Computed values

In2GaScO6 in P1; DFT-PBEsol (remark: doubtful: it relaxed to a cell whose proportions differ from the given one's by over 8%); volume: 12.5 Å³ per atom
Ag7In3 (1 0 0) surface in C2/m, d_slab = 21.9 Å; DFT-r2SCAN; work function φ: 4.16 eV
chalcopyrite ZnSnAs2, Ge incorporated on the As sublattice (Ge(As)), 1 out of 16; DFT-r2SCAN; ΔE_sub: 1.17 eV
Pb3Sn3S4Se2 in P-1, Ga incorporated on the Sn sublattice (Ga(Sn)) (next to 3 S and 3 Se), 1 out of 9; rSCAN (remark: doubtful: it includes the strain energy of another functional's geometry); ΔE_sub: 0.46 eV
Sc2GeS (10-10) surface in R-3m, d_slab = 4.3 Å; DFT-PBEsol; electronic DOS in a window of about ±0.2 eV centered on the Fermi energy: 0.726 states/eV per atom
Sc6Ir5Pt in Cmmm, (010) surface, 19.9 Å film; HISS; work function φ: 3.99 eV
CrN in I4/m, Fe incorporated on the Cr sublattice (Fe(Cr)), 1 out of 12; DFT-PBEsol; electronic DOS in a window of about ±0.4 eV centered on the Fermi energy: 0.694 states/eV per atom
AgCu5Zn4 in P4/mmm, Au incorporated on the Ag sublattice (Au(Ag)), 1 out of 4; AM05 (remark: doubtful); electronic DOS in a window of about ±0.4 eV centered on the Fermi energy: 0.232 states/eV per atom
8H-ZnS in P63mc, I incorporated on the S sublattice (I(S)) (site 1 of 4), 1 out of 32; r²SCAN+rVV10; ΔE_sub: 2.84 eV
C40 TiSi2 in P6222; HISS; electronic DOS in a window of about ±0.4 eV centered on the Fermi energy: 0.287 states/eV per atom
WMoAl2 in P4mm, (110) surface, 6.8 Å film; r²SCAN+rVV10; work function φ: 4.67 eV
BaZnSe2 in P42/m; r²SCAN+SOC; average electron effective mass: 0.33 m0
FePtNi, (100) film, about 8 Å thick (on the ordered crystal's own axes), with Mn for the outermost Fe; DFT-PBEsol; average distance from each atom to its closest neighbor: 2.527 Å; height difference Δz between the highest and lowest atoms: 6.409 Å; d_NN between a substituted site and the rest of the film: 2.512 Å
Sc2S3 in P-3m1, sheet, 1 layer; rev-vdW-DF2; CBM depth below vacuum: 5.23 eV
Ni3Cu3Sn2 in Pmmm, neutral Sn on the Ni site (Sn(Ni)) (next to 4 Cu, 4 Ni and 4 Sn), 32-atom simulation cell; DFT-HSE06; electronic DOS in a window of about ±0.4 eV centered on the Fermi energy: 0.310 states/eV per atom
Fe4Co3, film, in (001) orientation,, slab thickness ca. 10 Å, Miller indices {100} in the underlying cubic lattice, Mn substitution at the outermost Fe positions; WC; electronic DOS in a window of about ±0.2 eV centered on the Fermi energy: 0.424 states/eV per atom; spin polarization ratio near the Fermi energy: -22.31 %; largest atomic spin magnetic moment: 3.671 μB